Calculations on 2H-lead diiodide (carriers: electrons) with full matrix elements in PBEsol, on HSE06's bands yield an electron mobility calculated with full electron–phonon matrix elements of 50 cm² V⁻¹ s⁻¹.